Computed values

iron titanium oxide (Fe<sub>3</sub>TiO<sub>6</sub>) (space group Cm) by r2SCAN+U -> ΔH<sub>f</sub> -2.0 eV per atom
BaCu<sub>3</sub> intermetallic (space group R-3m), spin polarisation off by r2SCAN meta-GGA -> ΔH<sub>f</sub> 0.1 eV per atom
In<sub>2</sub>TeS<sub>5</sub> (space group I-4) by r2SCAN+rVV10 -> ΔH<sub>f</sub> -0.4 eV per atom
cobalt bromide (CoBr<sub>2</sub>) (space group Pnma), (102) surface by r2SCAN+rVV10 (remark: may be polar) -> γ<sub>surf</sub> 0.3 J/m²
Mg2Ga2O5 (space group P-1) by r2SCAN meta-GGA -> cell volume per atom 10 Å³ per atom
lanthanum iron nitride (LaFeN<sub>2</sub>) (space group I-42d) by HSE06 hybrid DFT -> calculated bandgap energy 2.0 eV
copper thorium zirconium nitride (CuThZrN<sub>3</sub>) (space group Pnma), spin polarisation off by r2SCAN meta-GGA -> ΔH<sub>f</sub> -1.3 eV per atom
thallium lead silicide (Tl<sub>5</sub>PbSi<sub>3</sub>) (space group Cmce) by r2SCAN meta-GGA -> ρ<sub>calc</sub> 8.98 g/cc, energy relative to the most stable decomposition products 36 meV/atom, E<sub>coh</sub> 3.00 eV per atom, N(E<sub>F</sub>) 0.36 per eV per atom
cadmium cobalt chromium sulfide (Cd<sub>7</sub>CoCr<sub>22</sub>S<sub>40</sub>) (space group Cm) by HSE06 hybrid DFT -> calculated bandgap energy 1.2 eV
CaAl5P3 (space group P21/m) by r2SCAN meta-GGA -> net magnetic moment μ 0.0 Bohr magnetons per atom
α-WB (space group I4<sub>1</sub>/amd) by r2SCAN meta-GGA -> ρ<sub>calc</sub> 15.63 g/cc, E<sub>coh</sub> 7.46 eV per atom, N(E<sub>F</sub>) 0.28 per eV per atom [expt.: density 15.74 g/cm³ (δ, tetragonal, theoretical (X-ray) density), cohesive energy 7.73 eV per atom (tetragonal, atomization energy from thermochemical data at 298 K)]
chromium indium carbide (Cr<sub>2</sub>InC) (space group P6<sub>3</sub>/mmc), double counting: fixed, bands: pbesol, kelvin: 600 by PBEsol+DMFT at 600 K with a fixed double counting -> relative DMFT spectral weight of the magnetic ions at the poorer gap edge (taken as 0 for no gap or a gap set by a wide band) 0.00 %